When C4H10Cl4MoO2 [Cc, no. 9] is calculated with HSE06 hybrid DFT, the calculated minimum direct band gap is 1.71 eV.

When CaY4Si3O13 [P63, no. 173] is calculated with HSE06 hybrid DFT, the calculated minimum direct band gap is 6.44 eV and the calculated fundamental gap including spin–orbit effects is 6.44 eV.